{"compound": "VNb15", "space_group": "Cmmm, no. 65", "system": "sheared by +6.75% between the [001] and [100] axes", "method": "TASK", "DOS near E_F (about ±0.4 eV) [states/eV per atom]": 1.272}
{"compound": "Sc2Pr2PbO7", "space_group": "I4/mmm, no. 139", "system": "at 4 GPa", "method": "DFT (PBEsol)", "DOS near E_F (about ±0.4 eV) [states/eV per atom]": 0.983, "spin polarization P close to the Fermi level [%]": 97.66, "largest local magnetic moment (spin contribution) [μB]": 1.867}